DFT results

rVV10 run on Ge3S3Se2Te (space group P3m1) finished: bulk modulus B_0 = 38 GPa
r2SCAN run on orthorhombic Ca₂Mn₄PbGe₃ (space group Amm2, No. 38) (remark: doubtful) finished: bulk modulus B_0 = 59 GPa
rVV10 run on Sn2Sb2Te5 (space group P-3m1) finished: bulk modulus B_0 = 37 GPa
PBEsol run on triclinic BeZnPb₂SbPAs₂ (space group P1, No. 1) finished: bulk modulus B_0 = 56 GPa